DFT results

Crystal & Symmetry & System & Functional & Remark & Result \\
\hline
a-Al2O3 (7.2 OH/nm²) & - & reaction SiH2Cl2 → SiH2Cl* + Cl*, supercell area 1.11 nm², p_gas = 10 Pa & transition-state theory on ωB97M-V//r2SCAN+rVV10 & r2SCAN+rVV10 missed its lab check on sticking probabilities; a product has no bond to the surface, and might desorb; includes a surface proton's move; one patch of a glass that a learned potential made; other bonds change too; the product can fall back, so it assumes a further step that takes 1 s; the slab has a lower form; with estimated vibrations & log10 of the net rate per site in s⁻¹, ignoring competing reactions (150 °C) -2.2; log10 of the net rate per site in s⁻¹, ignoring competing reactions (250 °C) -4.4; log10 of the net rate per site in s⁻¹, ignoring competing reactions (350 °C) -5.9; log10 of the net rate per site in s⁻¹, ignoring competing reactions (450 °C) -7.0 \\
substitutional Hf–Se vacancy complex, with Hf at the W site, in freestanding monolayer 2H-WSe2 & - & - & rev-vdW-DF2 & such values missed their lab check & transition level above valence band (-1/-2) 1.36 eV; transition level below conduction band (-1/-2) 0.24 eV; transition level relative to the vacuum level (-1/-2) -3.96 eV \\
C2H6 adsorbed on the Ir(111)(2×2)-O surface with O in fcc hollows at 1/4 ML & - & associative (non-dissociative) adsorption at 0.98 nm⁻² & rev-vdW-DF2 & not checked against measurements & adsorption energy (negative if bound) -0.36 eV \\
one K atom on free-standing monolayer 1T-SnS2 with two S vacancies, one in each face and as close as they can be & - & - & RPBE on r2SCAN+rVV10 geometries & the same calculation in r2SCAN+rVV10 missed its lab check; the highest hop lies on one face, not in the crossing & energy relative to the free atom (at the transition state for passing through) -1.12 eV; energy relative to an adatom on the pristine sheet (at the transition state for passing through) 1.14 eV \\
a-Si3N4 surface bearing 4.3 NH2 groups and 4.3 NH groups per nm² & - & tetrakis(dimethylamido)hafnium adsorbed on a full inhibitor layer of pivalic acid (bound by tBuCOOH + NH2* → C5H9O2* + NH3; 3.4 per nm²), less one molecule per cell,, supercell area 1.16 nm², p_gas = 10 Pa & transition-state theory on r2SCAN+rVV10 & not checked against measurements; one patch of a glass that a learned potential made; the slab has a lower form; with estimated vibrations & log10 of the equilibrium fractional coverage by the intact molecule, ignoring reactions (250 °C) -8.8 \\
HfO2 & Pca21 & C on O's site, charge +3, spin 1/2, on the O site with 4 Hf at a mean 2.18 Å, about C1 symmetry, nucleus: O with 4 Hf at 2.11 to 2.33 Å, 2.71 Å from the atom with the most spin & r2SCAN on HSE06 geometries & the electron may be partly the host's own & quadrupole coupling eQVzz/h of ¹⁷O -0.81 MHz; net spin on the atom (in its Voronoi cell) 0.040 electrons \\
Al(acac)(CH3) adsorbed on Ru(0001) & - & acac: acetylacetonate & r2SCAN+rVV10//rev-vdW-DF2 & the same calculation in rev-vdW-DF2 missed its lab check & formation energy (against Al(s), CH4(g), H2O(g) and H2(g)) 1.89 eV \\
gaseous ZrBr & - & - & ωB97M(2)//PBE0-D3(BJ) & spin-orbit coupling is treated only roughly; a ground state's spin is unsure & energy of the broken-symmetry doublet relative to the quartet 10.0 kJ/mol \\
reaction Ru(cyclo[CH2CHCHCHCHCH])(C6H6)* → Ru(C6H6)* + cyclo[CH2CHCHCHCHCH]* on Ru/Si-terminated CsCl-type RuSi(110) & - & - & harmonic transition-state theory on optB88-vdW//rev-vdW-DF2 & the same calculation in rev-vdW-DF2 missed its lab check on barriers & log10 of the forward rate constant in s⁻¹ (200 °C) 4.7; log10 of the forward rate constant in s⁻¹ (300 °C) 6.4; log10 of the forward rate constant in s⁻¹ (400 °C) 7.6; log10 of the backward rate constant in s⁻¹ (300 °C, per site at unit coverages) -5.8 \\
clean Si(001) 2×1 & - & reaction SiH2I2(g) → SiH2I* + I* (dissociative adsorption; the two halves go to neighbouring atoms of two dimers in one row) at whichever two nearby dimer atoms give the lowest path (bare Si and bare Si), 2.36 nm² surface cell & transition-state theory on RPBE//r2SCAN+rVV10 & r2SCAN+rVV10 missed its lab check on barriers; a lower path may exist; a state with two lone dangling bonds may have a lower, spin-polarized form & log10 of the rate of crossing the barrier in s⁻¹ (from the gas at 1 Torr, per free site, 400 °C) -2.2; log10 of the rate of crossing the barrier in s⁻¹ (from the gas at 1 Torr, per free site, 600 °C) -1.5; log10 of the rate of crossing the barrier in s⁻¹ (from the gas at 1 Torr, per free site, 800 °C) -1.0; log10 of the rate of crossing the barrier in s⁻¹ (from the gas at 1 Torr, per free site, 1000 °C) -0.7 \\
aqueous oxidation of the Si-H bond of Si(SiH3)3-H (a cluster model of silicon) by H2O2 with NH3 & - & multi-step oxidation pathway, 3 extra explicit waters, 1 mol L⁻¹ pre-associated etchant & r2SCAN-D4/SMD//B3LYP-D4 & this method missed its lab check; the change with temperature is unreliable & log10 of the Eyring rate per bond in s⁻¹ (80 °C, 1 mol/L of preassociated etchant) 0.0 \\
one added water molecule (whole or as two hydroxyls) in amorphous In-Zn oxide (In:Zn = 1:1) & - & - & HSE06 & a learned potential made the glass; not checked against measurements, and a related check on crystals missed & standard deviation over sites beside voids of the energy as two hydroxyls less that as the whole molecule 0.46 eV \\
amorphous Si2N2O with 1.7 NH2, 3.4 OH and 3.4 NH per nm² & - & band of the scissor of NH2 bonded to Si (2 modes per cell), 1.2 nm² cell & PBEsol & not checked against measurements; one small patch, and a learned potential made the glass & infrared intensity (per cell, field normal to the surface) 67 km/mol \\
am-Ga2O3 & - & Ga atom (bonded to 5 O; to 4 O without the defect; 2.41 Å from the defect) at interstitial H (charge +1; as a hydroxyl; nearest metals Ga at 2.4 Å, Ga at 2.5 Å, Ga at 2.8 Å, Ga at 3.3 Å and Ga at 3.3 Å) & HSE06 on r2SCAN geometries & such values missed their lab check; a learned potential made the glass; includes a lasting rearrangement of the glass; the sign means little, as η is near 1 & quadrupole coupling C_Q of ⁷¹Ga -20.8 MHz \\
elementary step Sc(C2H5)I2* → ScI2* + C2H5* on Al3Sc(111) with mixed Al/Sc termination & - & - & RPBE//rev-vdW-DF2 & - & activation barrier from the adsorbed reactant 0.60 eV \\
bare Cu(111) surface & - & bis(ethylcyclopentadienyl)ruthenium adsorbed on a full inhibitor layer of trichloro(propyl)silane (bound by Si(nPr)Cl3 → SiC3H7Cl2* + Cl*; 2.0 per nm²), 1.48 nm² supercell & rev-vdW-DF2//r2SCAN+rVV10 & not checked against measurements & molecular adsorption energy (negative if bound) -0.79 eV \\